Q: What does PBEsol give for anti-site disordering in titanium trialuminide in I4/mmm, no. 139 (D0₂₂-type, Bragg-Williams order parameter 0.75, ordered: 1, random: 0)?
A: The typical distance from Ti to the nearest Ti is 2.84 Å, the typical distance from Ti to the nearest Al is 2.72 Å and the typical distance from Al to the nearest Al is 2.73 Å.

Task: estimate the PBEsol result for a random distribution of titanium vacancies in titanium disilicide in Fddd, no. 70 (2.9 defects per 100 lattice sites, i.e. 9% of the Ti sublattice).
Answer: typical distance from Ti to the nearest Ti 3.14 Å, typical distance from Ti to the nearest Si 2.53 Å and typical distance from Si to the nearest Si 2.51 Å

Q: What does PBEsol give for a random distribution of titanium vacancies in titanium carbide in Fm-3m, no. 225 (2.9 defects per 100 lattice sites, i.e. 6% of the Ti sublattice)?
A: The typical distance from Ti to the nearest Ti is 3.01 Å, the typical distance from Ti to the nearest C is 2.12 Å and the typical distance from C to the nearest C is 3.00 Å.

Q: What does PBEsol give for Ti20Si80 with an amorphous structure (generated by melt quenching) (remark: a learned potential made the glass)?
A: The typical distance from Ti to the nearest Ti is 3.11 Å, the typical distance from Ti to the nearest Si is 2.53 Å and the typical distance from Si to the nearest Si is 2.40 Å.